First-principles data

TaSc₄N₄ in P3m1, No. 156 was studied in r²SCAN, where its bulk modulus B0 equals 201 GPa. Within r2SCAN+rVV10, with faces that a learned potential relaxed and DFT didn't, Mg in P6̄m2, No. 187 is found to have an E_f (5 nm NP, from slabs relaxed by MLIP, not DFT) of 0.188 eV atom⁻¹. Ta₃C₂ in P6₃mc, No. 186 was studied in r²SCAN, where its computed energy band gap equals 0.0 eV. Within r²SCAN, Sc₈TlSe₃S₉ in Cm, No. 8 is found to have a shear modulus G of 23 GPa and an elastic modulus (E) of 58 GPa. Within HSE, In₂Sc₂LuNaSe₆ in Cmcm, No. 63 is found to have a computed minimum direct energy gap of 1.42 eV and a computed fundamental gap including spin–orbit effects of 1.12 eV. Within r²SCAN, KB₄CN₃ in P6₃/mmc, No. 194 is found to have a bulk modulus B0 of 94 GPa. Mg4PoSe3 in Pmn21 was studied in r2SCAN+rVV10, where its bulk modulus B0 equals 46 GPa. BeSiAs₂ in P2₁, No. 4 was studied in HSE, where its cell volume per atom equals 19 Å³ per atom. Within r2SCAN+U, Mn4Sb2O9 in P-3c1 is found to have a bulk modulus B0 of 154 GPa. Within BEEF-vdW, Hf₂GaAsSeS in P4̄m2, No. 115 (compare: mixture) is found to have a BEEF-vdW formation energy of -0.975 eV atom⁻¹, a formation energy uncertainty from the BEEF-vdW ensemble of 0.129 eV atom⁻¹, a spread in the energy relative to the mixture of competing phases of 50 meV per atom and an ensemble probability of stability against decomposition into its competing phases of 10 %. Within r²SCAN, HgBe7Te8 in C2 is found to have a cell volume per atom of 24 Å³ per atom. The (130) surface of Ti2TaN3 in Immm was studied in r²SCAN, where its vacuum work function equals 2.8 eV.